First-principles data

r2SCAN+rVV10 predicts that monoclinic KTa<sub>2</sub>Se<sub>4</sub> (space group Pm) has a heat of formation of -1.0 eV per atom.